First-principles data

According to rev-vdW-DF2, adsorbed AlCp(N(CH₃)₂)2 on the Al–Rh-terminated (110) surface of RhAl (remark: some starts fell apart, so it may be short-lived) has a smallest bond length between Al of the adsorbate and Rh of the surface of 2.59 Å, a shortest bond from adsorbate Al to surface Al of 2.63 Å, a smallest bond length between N of the adsorbate and Rh of the surface of 2.40 Å, a smallest bond length between C of the adsorbate and Rh of the surface of 2.24 Å, an intra-adsorbate Al–N bond length of 1.88 Å and an intra-adsorbate C–N bond length of 1.47 Å.